First-principles data

Calculations on a Ga atom (bonded to 4 O; 3.22 Å from the defect) at interstitial H (charge -1; as H on metal; nearest metals Ga at 1.5 Å, Ga at 3.0 Å, Ga at 3.1 Å, Ga at 3.1 Å and Ga at 3.2 Å) in amorphous-phase Ga2O3 with HSE06 on r²SCAN geometries (remark: such values missed their lab check; a learned potential made the glass; usually not the lowest form at this charge) yield a ⁷¹Ga quadrupolar coupling constant C_Q of 29.7 MHz.